Q: What does r2SCAN+rVV10 give for EuH4NO8S2 (P21/c)?
A: The density is 3.66 g/cc.

Task: estimate the r2SCAN result for GaMo4Se8 (Imm2).
Answer: density 6.69 g/cc

Q: What does r2SCAN give for AgIn4La2Zn3 (P-4m2)?
A: The density is 7.43 g/cc.

Task: estimate the r2SCAN result for Ba4Ca5 (I4/mmm).
Answer: density 2.57 g/cc